r2SCAN+D4 predicts that Zn on the Cu site in Cu1 F1 H1 O1 (space group P2_1/c) (1 in 8) has a substitution energy of -2.01 eV. HSE06 gives neutral Ag on the Al site in Ag1 Al1 (space group P-3) (36-atom cell) a density of states within about 0.4 eV of the Fermi level of 0.201 states/eV per atom.